Calculated properties

Calculations on a vacuum-separated ZrO2 (112) slab containing 8 cation planes and constructed from the tetragonal structure (space group P42/nmc) (reference cell for hkl: 3.6 × 3.6 × 5.2 Å, adsorbate loading per face: 1 NH3 per 37 Å²) with r²SCAN+rVV10 (remark: not checked against measurements; it may have no barrier to the lower form; sensitive to the arrangement of H; only metastable) yield an effective coordination number in cation layer 7, counted from the surface with the higher vacuum level of 6.1 and an effective coordination number in cation layer 8, counted from the surface with the higher vacuum level of 5.7.